Computed values

1. trigonal lithium niobate, gap: HSE06, wavelength: 1550, pitch: 697, height: 775: Meep, on r2SCAN with the gap of HSE06 flat-lens zone efficiency η under 1550 nm illumination 36 %